Computed values

* SnGe3 [Cm]: PBE+SOC (remark: doubtful: it includes the strain energy of another functional's geometry) formation energy 0.1 eV/atom
* Al3P2As [Pmn21]: r²SCAN formation energy -0.7 eV/atom
* ordered Sn0.125Si0.875C [Pm]: r²SCAN formation energy -0.2 eV/atom
* Sr3ZrSn2O9 [P-3m1]: SevenNet-l3i5 (machine-learned potential) formation energy -2.5 eV/atom